F-43m CdS(110) on P3221 SiO2(01-11)
functional: r2SCAN+rVV10
W_sep: 0.376 J m⁻²
minimum atom–atom distance between film and substrate: 2.11 Å
interface dipole potential step ΔV: 0.0357 eV

P212121 BaSiO3(001) on R-3m GeSb2Te4(0001)
functional: r2SCAN+rVV10
W_sep: 0.276 J m⁻²
minimum atom–atom distance between film and substrate: 3.02 Å
interface dipole potential step ΔV: -0.300 eV

SrCl2(110) grown on GaAs(110)
functional: r2SCAN+rVV10
W_sep: 0.316 J m⁻²
minimum atom–atom distance between film and substrate: 2.37 Å
interface dipole potential step ΔV: -1.31 eV

Ti3Se4(10-10) grown on As2Te3(001)
functional: r2SCAN+rVV10
remark: this method failed a lab check: work of separation
W_sep: 0.990 J m⁻²

IrO2(110) grown on La2SiO5(010)
functional: r2SCAN+rVV10
remark: this method failed a lab check: work of separation
W_sep: 1.65 J m⁻²

polar orthorhombic ZrO2(100) grown on BaSe3(001)
functional: r2SCAN+rVV10
W_sep: 0.637 J m⁻²
minimum atom–atom distance between film and substrate: 2.57 Å
interface dipole potential step ΔV: -0.148 eV

P4/mbm Mo3B2(201) on Fm-3m Au(100)
functional: r2SCAN+rVV10
W_sep: 3.14 J m⁻²
minimum atom–atom distance between film and substrate: 2.16 Å
interfacial contact potential: -0.345 eV

Cmc21 K2Se3(010) on I-4 Cu2ZnSnS4(001)
functional: r2SCAN+rVV10
W_sep: 0.840 J m⁻²
minimum atom–atom distance between film and substrate: 2.39 Å
interface dipole potential step ΔV: -2.27 eV

Fm-3m NaCl(100) on P21/m ZrS3(001)
functional: r2SCAN+rVV10
W_sep: 0.209 J m⁻²
minimum atom–atom distance between film and substrate: 3.35 Å
interface dipole potential step ΔV: 0.00114 eV

Ir(111) on rutile-type TiO2(100)
functional: r2SCAN+rVV10
remark: this method failed a lab check: a work of adhesion's change between two substrates
W_sep: 0.950 J m⁻²
min(W_sep, 2γ_metal): 0.954 J m⁻²
contact angle: 132 °

Pnma PtSi(100) on Pm-3m Sr3SnO(100)
functional: r2SCAN+rVV10
W_sep: 2.53 J m⁻²
minimum atom–atom distance between film and substrate: 1.74 Å
interfacial contact potential: 2.14 eV

t-ZrO2(100) grown on Sr2B2O5(101)
functional: r2SCAN+rVV10
W_sep: 1.55 J m⁻²
minimum atom–atom distance between film and substrate: 2.22 Å
interface dipole potential step ΔV: 3.32 eV

Gd2Ti2O7(110) grown on cubic ZrO2(110)
functional: r2SCAN+rVV10
W_sep: 1.83 J m⁻²
minimum atom–atom distance between film and substrate: 1.88 Å
interface dipole potential step ΔV: -0.148 eV

IrGe(001) grown on Cu(111), lattice match 2
functional: r2SCAN+rVV10
W_sep: 2.82 J m⁻²
minimum atom–atom distance between film and substrate: 2.31 Å
interfacial contact potential: -0.165 eV

P42/mnm CrO2(110) on Fm-3m Ir(100)
functional: r2SCAN+rVV10
W_sep: 2.70 J m⁻²
minimum atom–atom distance between film and substrate: 1.86 Å
interfacial contact potential: 0.294 eV

t-ZrO2(001) grown on MgTe2(100)
functional: r2SCAN+rVV10
W_sep: 0.556 J m⁻²
minimum atom–atom distance between film and substrate: 2.06 Å
interface dipole potential step ΔV: -0.357 eV